compound	space group	theory	result
Mg2Al3VS8	R-3m	r2SCAN+SOC	magnetic anisotropy constant 0.0064 MJ/m³; magnetic anisotropy energy 0.011 meV per magnetic atom
Rh2Ni3	Immm	r2SCAN+SOC	magnetic anisotropy constant 2.91 MJ/m³; magnetic anisotropy energy 0.22 meV per magnetic atom; magnetic anisotropy field 8.2 T; magnetic hardness parameter 2.15; bound on the energy product 157 kJ/m³
Al2FeCr3	P4mm	r2SCAN+SOC	magnetic anisotropy constant -0.39 MJ/m³; magnetic anisotropy energy -0.048 meV per magnetic atom
Mg6MnN5	P63/mcm	r2SCAN+SOC	magnetic anisotropy constant -0.25 MJ/m³; magnetic anisotropy energy -0.23 meV per magnetic atom
GdCd4O(BO3)3	Cm	r2SCAN+SOC	magnetic anisotropy constant 0.096 MJ/m³; magnetic anisotropy energy 0.13 meV per magnetic atom
Pd4Ni	I4/mmm	r2SCAN+SOC	magnetic anisotropy constant -0.60 MJ/m³; magnetic anisotropy energy -0.26 meV per magnetic atom
VZrGe	P4/nmm	r2SCAN+SOC	magnetic anisotropy constant 0.063 MJ/m³; magnetic anisotropy energy 0.020 meV per magnetic atom
K2Mn3V2O11C	P63/m	r2SCAN+SOC	magnetic anisotropy constant 0.045 MJ/m³; magnetic anisotropy energy 0.024 meV per magnetic atom
FeMn3O8	P63mc	r2SCAN+SOC	magnetic anisotropy constant -0.20 MJ/m³; magnetic anisotropy energy -0.039 meV per magnetic atom
Ti4CrZn3	P4/mmm	r2SCAN+SOC	magnetic anisotropy constant -0.072 MJ/m³; magnetic anisotropy energy -0.055 meV per magnetic atom
Zn2FeZr6	P-62m	r2SCAN+SOC	magnetic anisotropy constant 0.078 MJ/m³; magnetic anisotropy energy 0.086 meV per magnetic atom
Al2FeMn	P4/mmm	r2SCAN+SOC	magnetic anisotropy constant -0.30 MJ/m³; magnetic anisotropy energy -0.049 meV per magnetic atom
MnVF5	Immm	r2SCAN+SOC	magnetic anisotropy constant 0.17 MJ/m³; magnetic anisotropy energy 0.050 meV per magnetic atom
Co4Fe3Mn	P4/mmm	r2SCAN+SOC	magnetic anisotropy constant -0.029 MJ/m³; magnetic anisotropy energy -0.0021 meV per magnetic atom
Pd6CrV	P4/mmm	r2SCAN+SOC	magnetic anisotropy constant 0.10 MJ/m³; magnetic anisotropy energy 0.038 meV per magnetic atom
Pt2Ni9Fe	P4/mmm	r2SCAN+SOC	magnetic anisotropy constant -0.50 MJ/m³; magnetic anisotropy energy -0.043 meV per magnetic atom
Co3Ga	I4/mmm	r2SCAN+SOC	magnetic anisotropy constant -0.17 MJ/m³; magnetic anisotropy energy -0.016 meV per magnetic atom
Pt3Ni8Nb	P3m1	r2SCAN+SOC	magnetic anisotropy constant 2.07 MJ/m³; magnetic anisotropy energy 0.24 meV per magnetic atom; magnetic anisotropy field 14 T; magnetic hardness parameter 4.29; bound on the energy product 28 kJ/m³
NiRh4	Immm	r2SCAN+SOC	magnetic anisotropy constant 0.24 MJ/m³; magnetic anisotropy energy 0.098 meV per magnetic atom; magnetic anisotropy field 1.9 T; magnetic hardness parameter 1.78; bound on the energy product 19 kJ/m³
Fe6MgGe6	P6/mmm	r2SCAN+SOC	magnetic anisotropy constant -0.56 MJ/m³; magnetic anisotropy energy -0.10 meV per magnetic atom
Au8Mn2Mg	C2/m	r2SCAN+SOC	magnetic anisotropy constant 0.17 MJ/m³; magnetic anisotropy energy 0.097 meV per magnetic atom
Ni2MnY	R-3m	r2SCAN+SOC	magnetic anisotropy constant 0.54 MJ/m³; magnetic anisotropy energy 0.23 meV per magnetic atom